## rhodium aluminide (space group Pm-3m, No. 221), freestanding [110]-oriented nanowire, 0.49 nm in diameter,, Al3Rh3 per period, 6 atoms in total
PBEsol on rescaled r2SCAN geometries results
remark: this method missed its lab check on elements' work functions; counted from a Fermi level inside its gap
WF: 4.45 eV

## an adlayer of HCOO on Cu(111), 0.9 nm² cell
rev-vdW-DF2 results
work function at an adsorbate density of 7.8 nm⁻²: 4.74 eV
average net Bader charge on each adsorbate at 7.8 nm^-2: -0.58 e
work function at an adsorbate density of 8.9 nm⁻²: 5.80 eV
average net Bader charge on each adsorbate at 8.9 nm^-2: -0.57 e
work function at an adsorbate density of 10.0 nm⁻²: 6.47 eV
average net Bader charge on each adsorbate at 10.0 nm^-2: -0.57 e

## molybdenum (space group Im-3m, No. 229), freestanding [100]-oriented nanowire, 1.69 nm in diameter,, 45 atoms per unit cell
PBEsol on rescaled r2SCAN geometries results
remark: this method missed its lab check on elements' work functions
WF: 4.16 eV

## an adlayer of atomic Ni on Al/Ni-terminated NiAl(110), 0.94 nm² cell
rev-vdW-DF2 results
remark: lies above a mixture of thinner and denser layers in rev-vdW-DF2
work function at an adsorbate density of 4.3 nm⁻²: 4.71 eV
average net Bader charge on each adsorbate at 4.3 nm^-2: -0.60 e
work function at an adsorbate density of 8.5 nm⁻²: 4.86 eV
average net Bader charge on each adsorbate at 8.5 nm^-2: -0.43 e
work function at an adsorbate density of 12.8 nm⁻²: 4.93 eV
average net Bader charge on each adsorbate at 12.8 nm^-2: -0.39 e

## Ir(111), with a quarter layer of O in fcc hollows (2×2), after adsorbing 15.7 Cl per nm², 1.02 nm² cell
rev-vdW-DF2//r2SCAN+rVV10 results
remark: a rebuilt layer, which a real surface needn't reach; r2SCAN+rVV10 missed its lab check on level shifts
work function (WF): 7.02 eV
work function change relative to the unmodified surface: 1.17 eV

## an adlayer of atomic C on Al-terminated Al3Ta(110), 1.4 nm² cell
rev-vdW-DF2 results
work function at an adsorbate density of 0.7 nm⁻²: 4.08 eV
average net Bader charge on each adsorbate at 0.7 nm^-2: -2.43 e

## Al(CH3)(ads) on Ru(10-15), slab cell with a surface area of 1.35 nm²
rev-vdW-DF2 results
remark: a forced packing, past saturation
work function at an adsorbate density of 12.6 nm⁻²: 4.41 eV

## platinum (space group Fm-3m, No. 225), freestanding [111]-oriented nanowire, 0.73 nm in diameter,, 19 atoms per unit cell
r2SCAN on rescaled PBEsol geometries results
remark: this method missed its lab check on elements' work functions
WF: 5.06 eV

## initially bare Al(100), after adsorbing 0.8 O per nm², 1.27 nm² cell
r2SCAN+rVV10 results
remark: a rebuilt layer, which a real surface needn't reach; this method missed its lab check on level shifts
work function (WF): 4.28 eV
work function change relative to the unmodified surface: -0.14 eV

## layer of NH adsorbed on the nitrogen-terminated (10-11) face of epsilon-TaN, slab cell with a surface area of 1.12 nm²
rev-vdW-DF2 results
work function at an adsorbate density of 0.9 nm⁻²: 4.10 eV
average net Bader charge on each adsorbate at 0.9 nm^-2: -1.07 e
work function at an adsorbate density of 3.6 nm⁻²: 3.67 eV
average net Bader charge on each adsorbate at 3.6 nm^-2: -1.06 e
work function at an adsorbate density of 4.5 nm⁻²: 3.85 eV
average net Bader charge on each adsorbate at 4.5 nm^-2: -1.02 e

## IrAl(110) slab with Al/Ir termination and a CH3O adsorbate layer, slab cell with a surface area of 1.02 nm²
rev-vdW-DF2 results
remark: the surface itself rearranges; at best metastable in rev-vdW-DF2; may be far too high, as forms that rebuild the surface were set aside
work function at an adsorbate density of 12.7 nm⁻²: 3.76 eV
average net Bader charge on each adsorbate at 12.7 nm^-2: -0.79 e

## layer of Si adatoms on the Si-terminated (10-12) surface of TaSi2, slab cell with a surface area of 1.53 nm²
rev-vdW-DF2 results
remark: the surface itself rearranges
work function at an adsorbate density of 11.8 nm⁻²: 4.92 eV
average net Bader charge on each adsorbate at 11.8 nm^-2: -0.04 e

## cobalt monosilicide (space group P2_13, No. 198), substrate-free layer, 1.1 nm thick, parallel to the (100) plane, 20 atomic planes, top and bottom both Co/Si-terminated, each 0.87 Å from the next Co/Si layer inward as cut, ordered overlayer of 5.2 H adatoms per nm² on the upper surface
r2SCAN results
remark: this method missed its lab check on elements' work functions; magnetic here, unlike the bulk, perhaps spuriously
average work function of the top and bottom surfaces: 4.48 eV

## IrSi(011) (Si termination, axes b < a < c) with an OH adlayer, slab cell with a surface area of 1.57 nm²
rev-vdW-DF2 results
remark: the surface itself rearranges; at best metastable in rev-vdW-DF2; may be far too high, as forms that rebuild the surface were set aside; the thin slab's top layer has slid
work function at an adsorbate density of 15.9 nm⁻²: 4.43 eV
average net Bader charge on each adsorbate at 15.9 nm^-2: -0.73 e

## tungsten carbide (space group P-6m2, No. 187), freestanding [2-1-10]-oriented nanowire, 0.6 nm in diameter,, W4C4 per period, 8 atoms in total
PBEsol on rescaled r2SCAN geometries results
remark: this method missed its lab check on elements' work functions
WF: 4.76 eV

## tantalum phosphide (space group I4_1md, No. 109), freestanding [110]-oriented nanowire, 0.65 nm in diameter,, Ta5P5 per period, 10 atoms in total
r2SCAN results
remark: this method missed its lab check on elements' work functions; partly reconstructed from the ideal cut
WF: 4.40 eV

## bare TiN(111), ending in Ti, 0.93 nm² slab cell
r2SCAN+rVV10 results
work function (WF): 4.57 eV

## Nb (space group Im-3m), free-standing 0.47 nm thick (110) film, 2 atomic layers
RPBE on rescaled r2SCAN geometries results
remark: this method missed its lab check on elements' work functions
WF: 4.29 eV

## cobalt aluminide (space group Pm-3m, No. 221), substrate-free layer, 0.8 nm thick, parallel to the (110) plane, thickness: 4 atomic layers, adsorbate: H (ordered, top side only), coverage: 8.9 atoms/nm²
r2SCAN on rescaled PBEsol geometries results
remark: this method missed its lab check on elements' work functions
average work function of the top and bottom surfaces: 4.78 eV

## titanium disilicide (space group Fddd, No. 70), substrate-free layer, 1.7 nm thick, parallel to the (001) plane, slab of 8 atomic planes plus an ordered array of 5.1 hydrogen adatoms per nm² on the upper face, indexed with a shortest and c longest
r2SCAN results
remark: this method missed its lab check on elements' work functions
average work function of the top and bottom surfaces: 3.74 eV

## ruthenium aluminide (space group Pm-3m, No. 221), freestanding [100]-oriented nanowire, 0.82 nm in diameter,, Al6Ru6 per period, 12 atoms in total
RPBE on rescaled r2SCAN geometries results
remark: this method missed its lab check on elements' work functions
WF: 4.21 eV

## single Pd adatom on freestanding graphene with a six-atom vacancy where one complete ring is removed, relaxed adsorbed position, 66 atoms per periodic cell of the sheet
r2SCAN+rVV10 results
WF, atom side: 4.99 eV

## layer of atomic chlorine adsorbed on silicon-terminated TiSi(210) (cell axes ordered b < c < a), slab cell with a surface area of 0.97 nm²
rev-vdW-DF2 results
remark: at best metastable in rev-vdW-DF2
work function at an adsorbate density of 12.3 nm⁻²: 5.67 eV
average net Bader charge on each adsorbate at 12.3 nm^-2: -0.60 e

## overlayer of SiF on Si-terminated Mo3Si(110), slab cell with a surface area of 1.35 nm²
rev-vdW-DF2 results
remark: at best metastable in rev-vdW-DF2; a forced packing, past saturation
work function at an adsorbate density of 14.0 nm⁻²: 6.48 eV
average net Bader charge on each adsorbate at 14.0 nm^-2: -0.03 e